Computed values

Formula & Symmetry & Case & observed & Theory & Result \\
\hline
Ca2VO4 & Pbam & (111) surface & - & DFT (r2SCAN) & surface energy 0.75 J/m² \\
Sc2S3 & P-1 & - & Sc2S3 (Fddd): formation enthalpy = -1171.5 kJ/mol, or -2.4284 eV/atom (298 K) & DFT (r2SCAN) & energy of formation -2.16 eV per atom \\
Fe3B2 & P4/mbm & - & - & DFT (r2SCAN) & density 7.12 g/cm³; energy above competing phases -4 meV/atom; cohesive energy 5.52 eV/atom; states at Fermi level 0.43 per eV per atom \\
Rh₂Mo₃O₁₂ & R-3, no. 148 & - & - & DFT (r2SCAN) & density 3.98 g/cm³; energy above competing phases 12 meV/atom; cohesive energy 5.36 eV/atom \\
Pt5In3 & Cmmm & (221) surface & - & DFT (r2SCAN) & work function 4.80 eV \\
Fe₄CoGa₄ & I4/mmm, no. 139 & - & - & DFT (r2SCAN) & theoretical band gap 0.00 eV \\
Mg₃Si₄O₁₀(O₂) & Cc, no. 9 & - & - & r2SCAN+rVV10 & net moment 0.00 μB per atom \\
ordered NaLi₂Sb₀.₅As₀.₅ & I4₁/amd, no. 141 & - & - & hybrid DFT (HSE06) & theoretical least direct gap 1.48 eV; theoretical band gap with spin-orbit coupling 1.29 eV; density 3.12 g/cm³; energy above competing phases 32 meV/atom \\
Mg3Be6Ga8Al2N16 & P-3m1 & - & - & DFT (r2SCAN) & energy of formation -0.88 eV per atom \\
1T-NbTe2 & P-3m1 & - & - & rev-vdW-DF2 & energy of formation -0.42 eV per atom \\
(0 1 0) In₂W₂O₇ surface & P2₁/c, no. 14 & - & - & r2SCAN+U+rVV10 & surface energy 0.30 J/m² \\
CsGaGe₄Se₁₀ & I-4, no. 82 & - & - & derived from HSE06, and from the study of doping limits (r2SCAN+rVV10, against HSE06's band edges) & span between the two doping limits 0.28 eV \\
KTaWO₆ & Cc, no. 9 & - & - & hybrid DFT (HSE06) & net moment 0.00 μB per atom \\
Zr₃Ni & Pnma, no. 62 & - & - & DFT (r2SCAN) & bulk modulus 100 GPa \\
PbB₂O₄ & Ama2, no. 40 & - & - & DFT (r2SCAN) & net moment 0.00 μB per atom \\
Fe₈TiO₁₄ & R3, no. 146 & gap: own, wavelength: 589, thickness: 500 & - & r2SCAN+U with independent particles and r2SCAN+U's gap & spread of the onset of absorption between polarisations 0.01 eV; absorption coefficient at 589 nm 0.00 per μm; limiting solar efficiency of a film 500 nm thick 12.1 %; electronic permittivity by independent particles 6.28 \\
GaCl₃ & P-31m, no. 162 & - & GaCl3 (phase not stated): cohesive energy = 2.97 eV per atom (heats of formation); GaCl3 (triclinic, P-1): density = 2.47 g/cm³ & r2SCAN+rVV10 & density 3.18 g/cm³; energy above competing phases -259 meV/atom; cohesive energy 3.11 eV/atom \\
Ag₂CdGeTe₂Se₂ & C2, no. 5 & - & - & r2SCANh & volume 29.1 Å³ per atom \\
CsLu₂CuTeSe₃ & Cmc2₁, no. 36 & - & - & r2SCAN+rVV10 & shear modulus 28 GPa; Young's modulus 71 GPa \\
LuSc₂WRu₄ & P4/mmm, no. 123 & - & - & DFT (r2SCAN) & bulk modulus 176 GPa \\
(0 0 1) CoSbSe surface & Pbca, no. 61 & - & - & DFT (r2SCAN) & adsorption energy of whole H2 in r2SCAN -0.47 eV \\
AgPd₃S₄ & Cmmm, no. 65 & - & - & DFT (r2SCAN) & bulk modulus 95 GPa \\
Hg₆Cd₁₁SnSe₆S₁₂ & P1, no. 1 & - & - & r2SCAN+rVV10 & bulk modulus 48 GPa \\
Ti₆GaC₅Sb & P-3m1, no. 164 & - & - & DFT (r2SCAN) & elongation of the equilibrium shape 1; share of the equilibrium shape on its main form of face 97 %; sphericity of the equilibrium shape 0.14 \\
CsNa₄Ca₂Lu₉O₁₈ & C2/m, no. 12 & - & - & DFT (r2SCAN) & theoretical band gap 3.78 eV \\
BaZnO2 & P3121 & - & - & HISS & theoretical band gap by HISS 4.70 eV; theoretical excess of the least direct gap over the band gap by HISS 0.02 eV \\
(1 1 1) BaCoGa₆ surface & P4/mmm, no. 123 & ISPIN = 1 & - & DFT-PBEsol & work function 3.31 eV \\
IrSi23O47F & Amm2 & - & - & r2SCAN0 & volume 7.8 Å³ per atom \\
ZrGe2O6 & P-31m & - & - & DFT (r2SCAN) & volume 10.4 Å³ per atom \\
BeThN₂ & Pna2₁, no. 33 & - & BeThN2 (hexagonal): density = 9.464 g/cm³ (X-ray density) & r2SCANh & theoretical least direct gap 3.32 eV; theoretical band gap with spin-orbit coupling 2.70 eV; density 8.59 g/cm³; energy above competing phases -10 meV/atom \\
(1 0 1) Hf₂TiO₆ surface & P2₁/c, no. 14 & - & - & DFT (r2SCAN) & surface energy 1.35 J/m² \\
ReRuB3 & P63mc & - & - & DFT (r2SCAN) & density 11.17 g/cm³; energy above competing phases 36 meV/atom; cohesive energy 6.86 eV/atom; states at Fermi level 0.23 per eV per atom \\